First-principles data

crystal & system & functional & remark & fraction of the band's vibrational character from the assigned motion [%] \\
\hline
α-cristobalite SiO2(101) with 4.9 single silanols per nm² & band of the rock of CH3 bonded to N (mixed with the antisymmetric deformation of CH3 bonded to N; the highest in wavenumber of 3 such; 3 modes per cell) at the reacting site after the step La-O-H* + Hf(NMe2)4 → La-O-Hf(NMe2)3* + HNMe2 (earlier: LaCp3 binds at O-H and loses Cp as CpH, then H2O replaces the grafted group's Cp with OH, releasing CpH (twice)), 1.6 nm² cell & r²SCAN+rVV10 & other bonds also changed, which the equation doesn't show; the product may have lower forms & 68 \\